Computed values

We ran r2SCAN+rVV10, against HSE06's band edges on Tl_Zn in ordered Cd0.75Zn0.25Te in I-42m, #121 and found that its donor transition level below the conduction band minimum is 0.60 eV and its deepest defect level measured from the nearest band edge is 0.60 eV.